Q: What does r2SCAN+rVV10 give for BiSb3Te6 (Cm, no. 8) (at T = 300 K)?
A: The phonon frequency at which cumulative κ_lat reaches 50% of the total is 25 1/cm and the phonon frequency at which cumulative κ_lat reaches 90% of the total is 83 1/cm.

Q: What does r2SCAN+rVV10 give for orthorhombic cesium calcium iodide (Pnma, no. 62)?
A: The vibrational free energy at 50 K is 11 meV/atom, the vibrational free energy at 100 K is -1 meV/atom, the vibrational free energy at 200 K is -40 meV/atom, the vibrational free energy at 298 K is -91 meV/atom, the vibrational free energy at 600 K is -293 meV/atom and the vibrational free energy at 1000 K is -621 meV/atom.

Task: estimate the r2SCAN + spin-orbit coupling result for conduction electrons in β-tungsten(VI) oxide (Pbcn, no. 60).
Answer: maximum power factor divided by relaxation time at 300 K 12 ×10¹⁰ W/(m K² s), maximum power factor divided by relaxation time at 600 K 27 ×10¹⁰ W/(m K² s) and maximum power factor divided by relaxation time at 900 K 43 ×10¹⁰ W/(m K² s)

Q: What does r2SCAN+U+rVV10 give for monoclinic chromium(III) iodide (at T = 300 K)?
A: The a-axis κ_ph within one 100 nm crystallite is 2.4 W m-1 K-1, the b-axis κ_ph within one 100 nm crystallite is 2.3 W m-1 K-1 and the κ_L ∥ c (within one 100 nm grain) is 0.65 W m-1 K-1.

Q: What does r2SCAN+rVV10 give for aluminum antimonide (AlSb) (P4_2/mnm, no. 136)?
A: The mass-specific isochoric heat capacity at 298 K is 0.306 J/(g K).

Q: What does r²SCAN give for Ti2GeC MAX phase (P63/mmc)?
A: The linear strain along a (%) per 1% increase in volume is 0.35 and the percent c-axis strain at 1% volumetric strain is 0.31.

Q: What does r2SCAN+rVV10 and r2SCAN give for potassium tetrabromopalladate (K2PdBr4) (P4/mmm, no. 123)?
A: The electron Fröhlich parameter α_e is 3.45, the E_b (electron polaron) is 61 meV, the electron-polaron mass m_pol is 2.0 m0 and the mean energy of the longitudinal polar phonons is 17 meV.

Task: estimate the HSE06 result for Ca3CoRhO6 (P-1).
Answer: optical permittivity ε_opt 5.14, index of refraction 2.27, birefringence Δn 0.579, reflectivity below the band gap 0.151 and electronic polarizability 18.1 Å³ per formula unit

Task: estimate the r2SCAN+rVV10 result for S3SeZr2 (C2/m, no. 12).
Answer: hull distance 10 meV/atom, atomisation energy per atom 5.71 eV/atom and crystal density 4.09 g cm⁻³

Task: estimate the r2SCAN+rVV10 result for Ba3OTe2 (Pnma, no. 62) (at T = 300 K).
Answer: heat-carrier mean free path (median) 16 nm, median velocity of the phonons responsible for heat conduction 1.5 km/s and median heat-carrier lifetime 11 ps

Task: estimate the r2SCAN+rVV10 and r2SCAN result for FOP (P2_1, no. 4) (remark: signs depend on the cell's orientation).
Answer: e14 0.09 C/m², e16 -0.01 C/m², e21 0.03 C/m², e22 0.06 C/m², e23 -0.08 C/m² and e25 0.07 C/m²

Q: What does r²SCAN give for Pr2O2(CN2) (P-3m1)?
A: The hole Fröhlich parameter α_h is 5.40, the E_bind of the hole polaron is 351 meV, the m* (hole polaron) is 22 m0 and the mean energy of the longitudinal polar phonons is 60 meV.